r²SCAN gives the (010) surface of orthorhombic La-4310 (space group Cmce) (top layer O, then La) an out-of-plane displacement of outer oxygen atoms (positive away from the slab centre) of -0.04 Å.
r²SCAN predicts that the (100) surface of Sc5In2Te2 (space group Cmce) (ending in Te over 2 Sc) has an out-of-plane displacement of outer tellurium atoms (positive away from the slab centre) of 0.05 Å.
r²SCAN gives the (111) surface of ZnMn₂S₄ (space group Fd3̄m) (top layer half a layer of Mn, then Zn) an out-of-plane displacement of outer manganese atoms (positive away from the slab centre) of -0.26 Å.
r²SCAN predicts that the (110) surface of δ-Ti3Hg (space group Pm-3m) (ending in half a plane of TiHg over 2 Ti) has an out-of-plane displacement of outer titanium atoms (positive away from the slab centre) of -0.26 Å and an out-of-plane displacement of outer mercury atoms (positive away from the slab centre) of -0.13 Å.
r²SCAN predicts that the (110) surface of Hg5O4Cl2 (space group Ibam) (ending in Cl over half a plane of Hg, 2 O, Hg and Hg3O2) has an out-of-plane displacement of outer chlorine atoms (positive away from the slab centre) of 0.22 Å.
r²SCAN predicts that the (01-12) surface of NaVSe2 (space group R-3m) (ending in Se over NaV) has an out-of-plane displacement of outer selenium atoms (positive away from the slab centre) of -0.13 Å.
r²SCAN predicts that the (101̄1) surface of RhPb (space group P6/mmm) (top layer half a layer of Rh, then Pb) has an out-of-plane displacement of outer rhodium atoms (positive away from the slab centre) of -0.32 Å.
r²SCAN predicts that the (100) surface of ordered Sc₃.₅Ga₁.₅N (space group Cmmm) (top layer Sc₇Ga₃N₂, then Sc₇Ga₃N₂) has an out-of-plane displacement of outer nitrogen atoms (positive away from the slab centre) of 0.05 Å and an out-of-plane displacement of outer gallium atoms (positive away from the slab centre) of -0.27 Å.